Computed values

V₂F₉ [P2₁/c, No. 14] | r²SCAN+rVV10 | K0: 20 GPa
LiCuSiS₃ [Cc, No. 9] | r²SCAN+rVV10 | K0: 61 GPa